compound & case & theory & remark & Arrhenius activation energy of the reaction from the adsorbed state (250 °C) [eV] & log10 of the prefactor of the reaction from the adsorbed state in s⁻¹ (250 °C) & log10 of the rate constant of the reaction from the adsorbed state in s⁻¹ (250 °C) & log10 of the forward rate per site in s⁻¹, ignoring the reverse reaction (250 °C) \\
\hline
clean TiN (100) facet & reaction Mo(CO)6 → Mo(CO)5* + CO* at a full inhibitor layer of 1,3-dimethylimidazol-2-ylidene (bound by IMe → C5H7N2* + ½ H2; 3.4 per nm²), cell footprint 1.78 nm², gas pressure set to 10 Pa & transition-state theory on r2SCAN+rVV10 & not checked against measurements; an unconfirmed saddle; its electronic state is in doubt; the adsorbed precursor is ionized, so this holds only at about one per cell; with estimated vibrations & 0.43 & 10.6 & 6.5 & 1.3 \\